compound & symmetry & functional & mean Ge-site bond distance (CN = 10) [Å] \\
\hline
Ga$_{3}$Ca$_{2}$Ge & Cm & DFT (r2SCAN) & 3.015 \\